Calculated properties

| crystal | space group | method | result | measured |
|---|---|---|---|---|
| NaFeP2O8 | P-1 | r2SCAN+U shifted to the HSE06 gap | long-wavelength limit of the optical refractive index n∞ 1.70; high-frequency dielectric constant ε∞ 2.91; index of refraction at 589 nm 1.74; long-wavelength Δn 0.124; birefringence Δn at 589 nm 0.136; νd 26 | - |
| FrKAu2 | Amm2 | r2SCAN shifted to the HSE06 gap | long-wavelength limit of the optical refractive index n∞ 3.60; high-frequency dielectric constant ε∞ 12.9; index of refraction at 589 nm 2.64; long-wavelength Δn 1.178; birefringence Δn at 589 nm 0.378; photon energy hν at the 1 per micron onset of direct absorption 0.31 eV | - |
| TaRhCuGa | F-43m | r2SCAN shifted to the HSE06 gap | long-wavelength limit of the optical refractive index n∞ 5.03; high-frequency dielectric constant ε∞ 25.3; index of refraction at 589 nm 5.00; photon energy hν at the 1 per micron onset of direct absorption 1.48 eV; calculated absorption onset relative to the band gap 1.07 eV; photon energy hν at the 10 per micron onset of direct absorption 1.51 eV | - |
| Li6H5F | C2/m | r2SCAN shifted to the HSE06 gap | long-wavelength limit of the optical refractive index n∞ 1.76; high-frequency dielectric constant ε∞ 3.11; index of refraction at 589 nm 1.81; long-wavelength Δn 0.002; birefringence Δn at 589 nm 0.003; νd 24 | - |
| calcium carbide (CaC2) | R-3m | r2SCAN shifted to the HSE06 gap | long-wavelength limit of the optical refractive index n∞ 1.92; high-frequency dielectric constant ε∞ 3.68; index of refraction at 589 nm 1.97; long-wavelength Δn 0.369; birefringence Δn at 589 nm 0.415; νd 25 | CaC2 (I4/mmm): size of the birefringence = 0.05 (at 589 nm); CaC2 (tetragonal, I4/mmm): refractive index = 1.75 (at 589 nm, 298 K) |
| Ba4P2Se | I41/amd | r2SCAN+rVV10 shifted to the HSE06 gap | long-wavelength limit of the optical refractive index n∞ 2.56; high-frequency dielectric constant ε∞ 6.57; index of refraction at 589 nm 3.27; long-wavelength Δn 0.112; birefringence Δn at 589 nm 0.454; photon energy hν at the 1 per micron onset of direct absorption 1.82 eV | - |
| SrSi7P10 | P1 | r2SCAN shifted to the HSE06 gap | long-wavelength limit of the optical refractive index n∞ 3.17; high-frequency dielectric constant ε∞ 10.1; index of refraction at 589 nm 3.62; long-wavelength Δn 0.117; birefringence Δn at 589 nm 0.174; photon energy hν at the 1 per micron onset of direct absorption 1.70 eV | - |
| BaCe(CO3)2F | R-3m | r2SCAN+U shifted to the HSE06 gap | long-wavelength limit of the optical refractive index n∞ 1.67; high-frequency dielectric constant ε∞ 2.80; index of refraction at 589 nm 1.68; long-wavelength Δn 0.121; birefringence Δn at 589 nm 0.126; νd 79 | refractive index = 1.765 (huanghoite, at 589 nm, in the basal plane, natural mineral, Ce about half of the rare earths) |
| CuCd2InS4 | I-42m | r2SCAN shifted to the HSE06 gap | long-wavelength limit of the optical refractive index n∞ 2.49; high-frequency dielectric constant ε∞ 6.21; index of refraction at 589 nm 2.64; long-wavelength Δn 0.043; birefringence Δn at 589 nm 0.110; photon energy hν at the 1 per micron onset of direct absorption 1.51 eV | - |
| Li2SnCl6 | P-31m | r2SCAN+rVV10 shifted to the HSE06 gap | long-wavelength limit of the optical refractive index n∞ 1.79; high-frequency dielectric constant ε∞ 3.21; index of refraction at 589 nm 1.82; long-wavelength Δn 0.030; birefringence Δn at 589 nm 0.033; νd 34 | - |
| Li6BeO4 | P63mc | r2SCAN shifted to the HSE06 gap | long-wavelength limit of the optical refractive index n∞ 1.63; high-frequency dielectric constant ε∞ 2.67; index of refraction at 589 nm 1.65; long-wavelength Δn 0.014; birefringence Δn at 589 nm 0.015; νd 63 | - |
| Tl2TmInBr6 | R3 | r2SCAN+rVV10 shifted to the HSE06 gap | long-wavelength limit of the optical refractive index n∞ 2.07; high-frequency dielectric constant ε∞ 4.28; index of refraction at 589 nm 2.16; long-wavelength Δn 0.063; birefringence Δn at 589 nm 0.064; νd 15 | - |
| FrZnVP6O18 | P1 | r2SCAN+U shifted to the HSE06 gap | long-wavelength limit of the optical refractive index n∞ 1.56; high-frequency dielectric constant ε∞ 2.44; index of refraction at 589 nm 1.57; long-wavelength Δn 0.029; birefringence Δn at 589 nm 0.031; νd 66 | - |
| Cd2ZrSnO6 | R3 | r2SCAN shifted to the HSE06 gap | long-wavelength limit of the optical refractive index n∞ 2.04; high-frequency dielectric constant ε∞ 4.16; index of refraction at 589 nm 2.09; long-wavelength Δn 0.045; birefringence Δn at 589 nm 0.049; νd 31 | - |
| Fr4TlF5 | I4 | r2SCAN shifted to the HSE06 gap | long-wavelength limit of the optical refractive index n∞ 1.67; high-frequency dielectric constant ε∞ 2.78; index of refraction at 589 nm 1.69; long-wavelength Δn 0.002; birefringence Δn at 589 nm 0.003; νd 43 | - |
| KBiGeS3 | P21/m | r2SCAN+rVV10 shifted to the HSE06 gap | long-wavelength limit of the optical refractive index n∞ 2.86; high-frequency dielectric constant ε∞ 8.16; index of refraction at 589 nm 3.30; long-wavelength Δn 0.622; birefringence Δn at 589 nm 1.341; photon energy hν at the 1 per micron onset of direct absorption 1.79 eV | - |